Within LDA (VWN), D019 WCo3 (ferromagnetically ordered) (remark: doubtful: the smearing may have much effect on the result) is found to have a density of states within about 0.2 eV of the Fermi level of 1.010 states/eV per atom and a largest spin moment on one atom of 0.000 μB.
Within r2SCAN meta-GGA, BaSrAg2O8 [No. 1] (remark: doubtful) is found to have a hole mass (harmonic mean over directions) of 3.204 m_e.
CsCoO2 [No. 227] was studied in r2SCAN meta-GGA, where its density equals 4.900 g/cm³, its mean distance to the nearest neighbour equals 2.252 Å, its lattice constant a equals 8.466 Å and its mean distance from the Co site to its 4 nearest neighbours equals 1.833 Å.
Ta2V4FeIr [Pm] (-0.5% uniaxial strain along [010]) was studied in DFT (PBEsol), where its density of states within about 0.2 eV of the Fermi level equals 0.706 states/eV per atom, its energy relative to the unstrained cell equals 0.422 meV/atom and its uniaxial stress, positive in tension equals -2.054 GPa.
TeOBr4 [No. 87] was studied in HSE06 hybrid DFT, where its computed smallest direct gap equals 1.029 eV.
Within r2SCAN meta-GGA, Cr2Co3Cu [P4/mmm] is found to have a density of states within about 0.2 eV of the Fermi level of 0.754 states/eV per atom, a spin polarisation near the Fermi level of 8.53 % and a largest spin moment on one atom of 1.591 μB.
Within HSE06 hybrid DFT, CdGeCl4 [No. 12] is found to have a computed smallest direct gap of 4.194 eV.
Within DFT-LDA, half-Heusler TiPtGe [F-43m] (-0.75% uniaxial strain along [110]) (remark: doubtful) is found to have a mean electron effective mass of 0.50 electron masses.
Ca4Ir4Si3Ge [No. 146] was studied in r2SCAN meta-GGA, where its volume equals 21.3 Å³ per atom.
Within HSE06 hybrid DFT, CdHg2ZnS4 [No. 42] is found to have a lattice constant a of 8.204 Å, a lattice constant b of 8.199 Å, a lattice constant c of 11.54 Å, a density of 6.053 g/cm³ and a mean distance to the nearest neighbour of 2.436 Å.
Pb2I3Br [No. 164] was studied in DFT (PBEsol) (remark: doubtful: two programs disagree under PBEsol), where its mean electron effective mass equals 0.47 electron masses.
WMo3 [No. 225] (external pressure of 5 GPa) was studied in r2SCAN meta-GGA, where its bulk modulus equals 306 GPa.
Within SCAN, B2 AgCd (biaxially strained by +1.5% in the (001) plane) (remark: doubtful) is found to have an energy relative to the unstrained cell of 1.238 meV/atom.
Within r2SCAN meta-GGA, Cs2Cu2Cd2Se3S [No. 8] (+2.25% uniaxial strain parallel to [100]) is found to have a mean electron effective mass of 0.32 electron masses.
Within DFT (PBEsol), TiSnPt2S8 [C2/m] is found to have a volume of 20.4 Å³ per atom.
In2STe2 [P2/m] was studied in rev-vdW-DF2, where its computed band gap equals 0.00 eV.
ZnAs2F12 [P-1] was studied in r2SCAN+D3(BJ), where its formation energy equals -2.34 eV per atom.
C11b NbSi2 [No. 139] (+2.25% [100]/[001] shear strain) was studied in HSE06 hybrid DFT, where its density of states within about 0.2 eV of the Fermi level equals 0.238 states/eV per atom and its mean Fermi velocity equals 8.748 10⁵ m/s.
Within HSE06 hybrid DFT, Al5GaP5As [No. 25] (+6.75% [001]/[010] shear strain) is found to have a mean distance to the nearest neighbour of 2.353 Å, a shortest distance from Ga to its first shell of neighbours of 2.348 Å and a longest distance from Ga to its first shell of neighbours of 2.412 Å.
Ni3Au [No. 139] was studied in HSE12s, where its computed band gap equals 0.00 eV.
bismuthinite (Bi2S3) (biaxially strained by +1.5% in the (100) plane) was studied in DFT-LDA, where its hole mass (harmonic mean over directions) equals 1.555 m_e.
Within r2SCAN+rVV10+SOC, Pb6H18F2N2Pd [C2/m] is found to have a formation energy of 0.15 eV per atom.
Sr2Ir [C2/m] was studied in DFT (PBEsol), where its formation energy equals -0.09 eV per atom.
VPd2Au [P4/mmm] was studied in SevenNet-0 (machine-learned potential) (remark: without LO-TO splitting), where its highest zone-center phonon frequency equals 229 cm⁻¹.
Within HSE06 hybrid DFT, BF2 [P21/c] is found to have an onset of strong absorption (10 per μm) of 7.010 eV, a reflectance at 589 nm of 2.637 %, a refractive index at 589 nm of 1.388, an extinction coefficient at 589 nm of 0.000, a refractive index at 193 nm of 1.530 and an extinction coefficient at 193 nm of 0.000.
Within LAK, Hf3TiP4 [No. 164] (remark: doubtful: it includes the strain energy of another functional's geometry) is found to have an energy relative to the P3m1 order of 2.876 meV/atom.
Within PET-OMat-S (machine-learned potential), FeCoNi2 [Imm2] is found to have a formation energy of -0.02 eV per atom.
Within SCAN, Sr3Al3Ge2TaO14 [No. 150] (remark: doubtful) is found to have a hole mass (harmonic mean over directions) of 2.993 m_e.
Within r2SCAN meta-GGA, K2Cu2TiSe4 [No. 21] is found to have a formation energy of -1.12 eV per atom.
Within r2SCAN meta-GGA, In2Ga3P5 [Cm] (+2.4% uniaxial strain along [010], other dimensions held) is found to have a hole mass (harmonic mean over directions) of 0.231 m_e, an energy relative to the unstrained cell of 5.558 meV/atom and a uniaxial stress, positive in tension of 3.344 GPa.
WTaTe4 [No. 35] was studied in rev-vdW-DF2, where its density of states within about 0.2 eV of the Fermi level equals 0.577 states/eV per atom.
Within HSE06+BSE, SO2 [No. 41] (+0.8% uniaxial strain parallel to [100]) is found to have a binding energy of the lowest direct exciton of 4.129 eV, an energy of the lowest bright exciton of 3.657 eV and an onset of strong absorption (10 per μm) of 3.628 eV.